Calculated properties

Compound  System  Theory  Remark  Result
clean W(110) surface  reaction MoCl5 → MoCl4* + Cl* at a full inhibitor layer of p-toluidine (bound by toluidine → C7H8N* + ½ H2; 2.0 per nm²), 1.48 nm² supercell, gas pressure 10 Pa  transition-state theory on r2SCAN+rVV10  not checked against measurements; each molecule is taken to wait as the bound ion; the adsorbed precursor is ionized, so this holds only at about one per cell; the inhibitors move aside, over an unknown barrier; with estimated vibrations  activation energy of the reaction from the adsorbed state, from the local Arrhenius slope at 400 °C 2.96 eV; log10 of the pre-exponential factor for the reaction from the adsorbed state in s⁻¹ at 400 °C 11.4; base-10 logarithm of the unimolecular rate constant from the adsorbed state in s⁻¹ at 400 °C -10.8; base-10 logarithm of the per-site forward rate in s⁻¹ at 400 °C, assuming no reverse reaction -10.8
amorphous HfO2 with 6.7 OH/nm²  reaction O-H* + HfCpCl3 → O-Hf(C5H5)Cl2* + HCl (HfCpCl3 = trichloro(cyclopentadienyl)hafnium) at a full inhibitor layer of (dimethylamino)trimethylsilane (bound by SiMe3(NMe2) + H* → SiC3H9* + C2H7N; 2.5 per nm²), less one molecule per cell,, 1.19 nm² supercell, gas pressure 10 Pa  transition-state theory on r2SCAN+rVV10  not checked against measurements; one patch of a glass that a learned potential made; with estimated vibrations  activation energy of the reaction from the adsorbed state, from the local Arrhenius slope at 250 °C 1.24 eV; log10 of the pre-exponential factor for the reaction from the adsorbed state in s⁻¹ at 250 °C 14.1; base-10 logarithm of the unimolecular rate constant from the adsorbed state in s⁻¹ at 250 °C 2.2; base-10 logarithm of the reverse rate coefficient in s⁻¹ at 250 °C 10.7; log10 of the reaction probability at 250 °C -5.1
a-Si3N4 with 4.3 NH2/nm² and 4.3 NH/nm²  reaction N-H* + EtI → N-C2H5* + HI (EtI = iodoethane), 1.16 nm² supercell, gas pressure 10 Pa  transition-state theory on HSE06-D3(BJ)//r2SCAN+rVV10  r2SCAN+rVV10 missed its lab check on sticking probabilities; its edge-sharing tetrahedra may be unusually reactive; one patch of a glass that a learned potential made; the slab has a lower form  activation energy of the reaction from the adsorbed state, from the local Arrhenius slope at 250 °C 1.39 eV; base-10 logarithm of the unimolecular rate constant from the adsorbed state in s⁻¹ at 250 °C -0.6; log10 of the reaction probability at 250 °C -11.2
methyl-terminated amorphous SiO2 with residual OH (2.8 Si-CH3 and 1.4 OH per nm²), a model of SiOCH  reaction [C3H8Si]H* + RuO4 → [C3H8Si]ORuO2(OH)* at a full inhibitor layer of (dimethylamino)trimethylsilane (bound by SiMe3(NMe2) + H* → SiC3H9* + C2H7N; 0.7 per nm²), 1.45 nm² supercell, gas pressure 10 Pa  transition-state theory on HSE06-D3(BJ)//r2SCAN+rVV10  not checked against measurements; an unconfirmed saddle; one patch of a glass that a learned potential made; the slab may have a lower form; with estimated vibrations  activation energy of the reaction from the adsorbed state, from the local Arrhenius slope at 250 °C 1.24 eV; base-10 logarithm of the unimolecular rate constant from the adsorbed state in s⁻¹ at 250 °C -0.2; base-10 logarithm of the reverse rate coefficient in s⁻¹ at 250 °C -7.5; base-10 logarithm of the per-site forward rate in s⁻¹ at 250 °C, assuming no reverse reaction -5.8
amorphous Al2O3 with 7.2 OH per nm²  reaction O-H* + Mo(MeCp)(CO)2(NO) → O-Mo(CO)2(NO)* + MeCpH (Mo(MeCp)(CO)2(NO) = dicarbonyl(methylcyclopentadienyl)(nitrosyl)molybdenum), 1.11 nm² cell, gas at 10 Pa  transition-state theory on HSE06-D3(BJ)//r2SCAN+rVV10  r2SCAN+rVV10 missed its lab check on sticking probabilities; a higher saddle may lie on the way; crowded by its periodic images; one patch of a glass that a learned potential made; the slab has a lower form; with estimated vibrations  activation energy of the reaction from the adsorbed state, from the local Arrhenius slope at 250 °C 1.28 eV; base-10 logarithm of the unimolecular rate constant from the adsorbed state in s⁻¹ at 250 °C 0.0; base-10 logarithm of the reverse rate coefficient in s⁻¹ at 250 °C 10.5; log10 of the reaction probability at 250 °C -8.7
amorphous TiO2 with 4.1 OH/nm²  reaction O-H* + HfCp2Cl2 → O-Hf(C5H5)2Cl* + HCl (HfCp2Cl2 = dichlorobis(cyclopentadienyl)hafnium), 1.46 nm² supercell, gas pressure 10 Pa  transition-state theory on HSE06-D3(BJ)//r2SCAN+rVV10  r2SCAN+rVV10 missed its lab check on sticking probabilities; a lower path may exist; one patch of a glass that a learned potential made; the saddle covers only part of the step  activation energy of the reaction from the adsorbed state, from the local Arrhenius slope at 250 °C 0.72 eV; base-10 logarithm of the unimolecular rate constant from the adsorbed state in s⁻¹ at 250 °C 5.7; base-10 logarithm of the reverse rate coefficient in s⁻¹ at 250 °C 7.7; log10 of the reaction probability at 250 °C 0.0
bare Ru(0001)  reaction HfCl4 → HfCl3* + Cl* at a full inhibitor layer of (dimethylamino)trimethylsilane (bound by SiMe3(NMe2) → SiC5H14N* + ½ H2; 1.9 per nm²), 1.57 nm² cell, gas at 10 Pa  transition-state theory on optB88-vdW//r2SCAN+rVV10  not checked against measurements; from a constrained structure, not a true saddle; the inhibitors move aside, over an unknown barrier; the top may be a constrained point on the way into the layer; with estimated vibrations  activation energy of the reaction from the adsorbed state, from the local Arrhenius slope at 250 °C 0.88 eV; base-10 logarithm of the unimolecular rate constant from the adsorbed state in s⁻¹ at 250 °C 4.5; base-10 logarithm of the reverse rate coefficient in s⁻¹ at 250 °C -4.6; log10 of the reaction probability at 250 °C -8.2
hydrogen-passivated Si0.5Ge0.5(100)-(2×1) surface with a single H on every dimer atom  reaction Si-H* + HfCl4 → Si-Cl* + HfHCl3, 1.22 nm² supercell, gas pressure 10 Pa  transition-state theory on ωB97M-V//r2SCAN+rVV10  r2SCAN+rVV10 missed its lab check on sticking probabilities; one random arrangement of the alloy  activation energy of the reaction from the adsorbed state, from the local Arrhenius slope at 250 °C 1.22 eV; base-10 logarithm of the unimolecular rate constant from the adsorbed state in s⁻¹ at 250 °C 0.3; base-10 logarithm of the reverse rate coefficient in s⁻¹ at 250 °C 9.8; log10 of the reaction probability at 250 °C -10.9
H-terminated Si(110) (one H per top-layer Si atom)  reaction Si-H* + PCl3 → Si-Cl* + PHCl2, 1.25 nm² supercell, gas pressure 10 Pa  transition-state theory on optB88-vdW//r2SCAN+rVV10  r2SCAN+rVV10 missed its lab check on sticking probabilities  activation energy of the reaction from the adsorbed state, from the local Arrhenius slope at 250 °C 1.82 eV; base-10 logarithm of the unimolecular rate constant from the adsorbed state in s⁻¹ at 250 °C -5.4; base-10 logarithm of the reverse rate coefficient in s⁻¹ at 250 °C -10.3; log10 of the reaction probability at 250 °C -18.4
clean Mo(110) surface  reaction [C4H9O3P]H* + Mo(NtBu)2(NMe2)2 → [C4H9O3P]Mo(NtBu)2(NMe2)* + HNMe2 (Mo(NtBu)2(NMe2)2 = bis(tert-butylimido)bis(dimethylamido)molybdenum) at a full inhibitor layer of butylphosphonic acid (bound by BuPO3H2 → PC4H10O3* + ½ H2; 5.9 per nm²), less one molecule per cell,, 1.54 nm² supercell, gas pressure 10 Pa  transition-state theory on optB88-vdW//r2SCAN+rVV10  not checked against measurements; from a constrained structure, not a true saddle; the reference layer relaxed to a lower form; with estimated vibrations  activation energy of the reaction from the adsorbed state, from the local Arrhenius slope at 250 °C 4.48 eV; base-10 logarithm of the unimolecular rate constant from the adsorbed state in s⁻¹ at 250 °C -33.7; log10 of the reaction probability at 250 °C -45.6
clean Cu(111) surface  reaction Ru(dmbd)(CO)3 → Ru(dmbd)(CO)2* + CO* (Ru(dmbd)(CO)3 = tricarbonyl(2,3-dimethylbutadiene)ruthenium) at a full inhibitor layer of pyridine (bound by pyridine → C5H4N* + ½ H2; 4.7 per nm²), less one molecule per cell,, 1.48 nm² supercell, gas pressure 10 Pa  transition-state theory on optB88-vdW//r2SCAN+rVV10  not checked against measurements; an unconfirmed saddle; with estimated vibrations  activation energy of the reaction from the adsorbed state, from the local Arrhenius slope at 250 °C 2.08 eV; base-10 logarithm of the unimolecular rate constant from the adsorbed state in s⁻¹ at 250 °C -9.0; base-10 logarithm of the reverse rate coefficient in s⁻¹ at 250 °C 0.5; base-10 logarithm of the per-site forward rate in s⁻¹ at 250 °C, assuming no reverse reaction -14.0
Cu2O(100) with 5.6 bridging OH/nm² (model of native copper oxide)  reaction O-H* + Ti(NMe2)4 → O-Ti(NMe2)3* + HNMe2 (Ti(NMe2)4 = tetrakis(dimethylamido)titanium), 1.43 nm² supercell, gas pressure 10 Pa  transition-state theory on rev-vdW-DF2//r2SCAN+rVV10  this method missed its lab check on sticking probabilities  activation energy of the reaction from the adsorbed state, from the local Arrhenius slope at 250 °C 0.18 eV; base-10 logarithm of the unimolecular rate constant from the adsorbed state in s⁻¹ at 250 °C 8.9; base-10 logarithm of the reverse rate coefficient in s⁻¹ at 250 °C 7.9; log10 of the reaction probability at 250 °C -2.1